{"compound": "AgAlGeSe2S2", "space_group": "C2", "method": "r²SCAN", "density ρ [g/cm³]": 4.284, "mean nearest-neighbour (NN) spacing [Å]": 2.328, "unit-cell parameter a [Å]": 8.050, "unit-cell parameter b [Å]": 10.07, "c [Å]": 5.652, "lattice angle β of the conventional cell [deg]": 133.4}